Calculated properties

According to SevenNet-l3i5 (machine-learned potential), MgHf2Au3 (space group P4/mmm) has an elastic modulus C44 of 32.76 GPa and a Poisson's ratio νH in the Hill approximation of 0.425. According to MACE-MPA-0 (machine-learned potential), tetragonal Mo4CoNb3 (space group P4/mmm, no. 123) has an elastic modulus C44 of 34.81 GPa, a Poisson's ratio νH in the Hill approximation of 0.387, a polycrystalline longitudinal sound velocity of 5.846 km s⁻¹, a transverse elastic wave velocity in the polycrystal of 2.510 km s⁻¹ and a Debye temperature from elastic constants of 334.8 K.